DFT results

formula & system & theory & result \\
\hline
reactant complex of the gas-phase protolysis MoOF4 + (CH3)3CNH2 → MoO((CH3)3CNH)F3 + HF & singlet & ωB97X-D3(BJ) & interatomic distance R(Mo-F) for the bond cleaved during the reaction 1.85 angstrom; Mayer bond order for the molybdenum–fluorine bond that undergoes cleavage in the reaction 0.90; interatomic distance R(H-N) for the bond cleaved during the reaction 1.02 angstrom; Mayer bond order for the hydrogen–nitrogen bond that undergoes cleavage in the reaction 0.96; molybdenum–nitrogen distance for the bond that the reaction forms 2.42 angstrom; Mayer bond index of the Mo-N bond that the reaction creates 0.36 \\
transition state for the gas-phase ligand-exchange reaction MoOF4 + BCl3 → MoOClF3 + BCl2F & singlet path, step 1 of 2 & ωB97X-D3(BJ) & interatomic distance R(Mo-F) for the bond cleaved during the reaction 1.96 angstrom; Mayer bond order for the molybdenum–fluorine bond that undergoes cleavage in the reaction 0.54; interatomic distance R(B-Cl) for the bond cleaved during the reaction 1.85 angstrom; Mayer bond order for the boron–chlorine bond that undergoes cleavage in the reaction 0.96; molybdenum–chlorine distance for the bond that the reaction forms 2.77 angstrom; Mayer bond index of the Mo-Cl bond that the reaction creates 0.41 \\